ωB97M-V//r2SCAN+rVV10 gives the reaction O-InCl2* + Sb(SiMe3)3 → O-InCl(Sb(SiMe3)2)* + SiMe3Cl (ligand swap with a co-reactant; following O-H* + InCl3 → O-InCl2* + HCl; the grafted In is bonded to one O and one OH of the surface) on α-cristobalite SiO2(101) with 4.9 single silanols per nm² (1.63 nm² cell) (remark: not checked against measurements) an activation barrier (from the adsorbed state) of 1.16 eV, a transition-state energy (relative to the separated reactants) of -0.48 eV and a reverse barrier (from the adsorbed products) of 1.51 eV.
rev-vdW-DF2//r2SCAN+rVV10 gives the etch step (*Ge)3Ge(OH) + H2O(g) + H2O(g) → (*Ge)2Ge(OH)2 + *GeH + H2O(g) (H2O breaking the Ge-Ge back bond, with a second H2O as the proton's relay) on Ge(111) with a single hydrogen atom chemisorbed on each first-layer germanium atom (supercell cross-section 1.25 nm²) (remark: r2SCAN+rVV10 missed its lab check on barriers) an activation barrier (from the adsorbed state) of 2.55 eV, a transition-state energy (relative to the separated reactants) of 1.69 eV and a reverse barrier (from the adsorbed products) of 1.25 eV.
rev-vdW-DF2//r2SCAN+rVV10 gives the etch step H2O2(g) → H2O (near the surface, with no covalent bond to it) + O (on the site's own Si and its neighbour Si), with the surface's Si-Si (the named bond) parted (the first reaction of H2O2 near the Si-Si chain bond of (*Si)(*SiH)2Si(OH)) on Si(110) with a single hydrogen atom chemisorbed on each first-layer silicon atom (supercell cross-section 1.25 nm²) (remark: r2SCAN+rVV10 missed its lab check on barriers; a structure isn't fully relaxed; another bond may react more easily) an activation barrier (from the adsorbed state) of 0.62 eV, a transition-state energy (relative to the separated reactants) of 0.25 eV and a reverse barrier of 5.02 eV.
r2SCAN+rVV10 gives the etch step (*N)3Si(NH2) + HF(g) + H2O(g) → (*N)2SiF(NH2) + *NH + H2O(g) (HF breaking the Si-N back bond, with H2O as the proton's relay) on amorphous Si3N4 surface terminated with 4.3 NH2 and 4.3 NH per nm² (Si site, reactant r(Si-N) = 1.72, 1.75, 1.77, 1.77 Å, rupture of the 1.77 Å bond, A_cell = 1.16 nm²) (remark: this method missed its lab check on barriers; a higher saddle may lie on the way; a lower path may exist; a proton is already shared or passed in the adsorbed state; its edge-sharing tetrahedra may be unusually reactive; one patch of a glass that a learned potential made; one site of one small amorphous model; the surface is metastable, as it has a lower form) an activation barrier (from the adsorbed state) of 1.93 eV.